DFT results

Calculations on the (001) surface of CsPt₅GaTe₂ (space group P4/mmm) with r²SCAN+rVV10 yield a surface formation energy of 0.42 J/m2.
With r2SCAN meta-GGA, we obtain for the (001) surface of KOs₂B₂ (space group I4/mmm) a surface formation energy of 0.47 J/m2.
With r²SCAN+rVV10, we obtain for the (110) surface of Cs₂YbCl₄ (space group I4/mmm) a surface formation energy of 0.42 J/m2.
With r2SCAN meta-GGA, we obtain for the (0001) surface of ThZr₂W₃Re₃ (space group P-3m1) a surface formation energy of 1.91 J/m2.
With DFT (PBE), we obtain for the (331) surface of BaSrPt (space group F-43m) a surface formation energy of 0.41 J/m2.
With r2SCAN meta-GGA, we obtain for the (111) surface of Heusler LuNi2Sn (space group Fm-3m) (no spin) a surface formation energy of 1.50 J/m2.
With r²SCAN+rVV10, we obtain for the (112) surface of cesium tetrabromopalladate(II) (space group I4/mmm) a surface formation energy of 0.17 J/m2.
Calculations on the (0001) surface of HfAlB₄ (space group P6/mmm) with r2SCAN meta-GGA yield a surface formation energy of 1.41 J/m2.
With DFT (PBE), we obtain for the (331) surface of LiLaSn (space group F-43m) (remark: may be polar) a surface formation energy of 0.62 J/m2.
With DFT (PBE), we obtain for the (010) surface of Pt₂In₅ (space group Cmcm) a surface formation energy of 0.40 J/m2.
With r2SCAN meta-GGA, we obtain for the (100) surface of BaAg (space group Pnma) a surface formation energy of 0.55 J/m2.
With r2SCAN meta-GGA, we obtain for the (110) surface of Sc₂Au₃ (space group I4/mmm) a surface formation energy of 1.18 J/m2.
With r²SCAN+rVV10, we obtain for the (001) surface of WOSe₃ (space group P2/c) a surface formation energy of 0.17 J/m2.
Calculations on the (001) surface of AuCd-type MoIr with r2SCAN meta-GGA yield a surface formation energy of 2.62 J/m2.
With r2SCAN meta-GGA, we obtain for the (11-20) surface of Pt3Te2 (space group R32) a surface formation energy of 0.78 J/m2.
With DFT (PBE), we obtain for the (0001) surface of Ba2Au (space group P-3m1) a surface formation energy of 0.16 J/m2.
Calculations on the (100) surface of Pa₃Sb (space group Pm-3m) with DFT (PBE) yield a surface formation energy of 1.45 J/m2.
With r2SCAN meta-GGA, we obtain for the (331) surface of NaLiPtSn (space group F-43m) a surface formation energy of 0.57 J/m2.
Calculations on the (110) surface of Ca₂Pt (space group Pnnm) with DFT (PBE) yield a surface formation energy of 0.56 J/m2.
Calculations on the (010) surface of CrB-type ScGa with DFT (PBE) yield a surface formation energy of 0.92 J/m2.
Calculations on the (111) surface of YAgSn₂ (space group P4/mmm) with r2SCAN meta-GGA yield a surface formation energy of 0.71 J/m2.
Calculations on the (110) surface of Ba₂NiSi (space group Cmcm) with r2SCAN meta-GGA yield a surface formation energy of 0.47 J/m2.
With r²SCAN+rVV10, we obtain for the (111) surface of LuIrPo (space group F-43m) a surface formation energy of 1.40 J/m2.
With r²SCAN+rVV10, we obtain for the (010) surface of MgMo₃S₄ (space group P-1) a surface formation energy of 0.55 J/m2.
With r2SCAN meta-GGA, we obtain for the (110) surface of Pd₈P (space group Cmmm) a surface formation energy of 1.61 J/m2.
Calculations on the (101) surface of CaPdSi₃ (space group I4mm) with r2SCAN meta-GGA yield a surface formation energy of 1.01 J/m2.
Calculations on the (110) surface of Ce4H(NH2)3N4 (space group Cm) with r²SCAN+rVV10 yield a surface formation energy of 0.68 J/m2.
With r²SCAN+rVV10, we obtain for the (130) surface of Pd₃AuH₂ (space group Cmmm) a surface formation energy of 1.43 J/m2.
With DFT (PBE), we obtain for the (110) surface of L12 VCo₃ (spin polarisation off) a surface formation energy of 3.07 J/m2.
With r2SCAN meta-GGA, we obtain for the (20-25) surface of geikielite (magnesium metatitanate) (space group R-3) a surface formation energy of 1.33 J/m2.
Calculations on the (10-11) surface of BaPt (space group P-6m2) with DFT (PBE) (remark: may be polar) yield a surface formation energy of 0.46 J/m2.
Calculations on the (40-1) surface of Rb₃Cu₄Se₄ (space group C2/m) with DFT (PBE) yield a surface formation energy of 0.19 J/m2.